First-principles data

Task: estimate the r2SCAN meta-GGA result for BaAu$_{2}$SnGe (barium gold tin germanide) (space group P4/nmm).
Answer: cell volume per atom 24.6 Å^3/atom

Task: estimate the r2SCAN meta-GGA result for ScMo2 (space group P63/mmc).
Answer: closest Mo–Mo contact distance 2.63 Å and shortest Sc–Mo distance 3.08 Å

Task: estimate the r2SCAN meta-GGA result for Mn$_{5}$FeGe$_{3}$ (manganese iron germanide) (space group P6$_{3}$/mcm).
Answer: ΔH$_{f}$ -0.10 eV atom⁻¹

Q: What does r2SCAN meta-GGA give for the Ca-Pd-Ag compound Ca$_{4}$Pd$_{3}$Ag$_{2}$ (space group C2/m)?
A: The avg. Bader vol. (Ca) is 14.6 Å3, the avg. Bader vol. (Pd) is 30.0 Å3 and the avg. Bader vol. (Ag) is 28.6 Å3.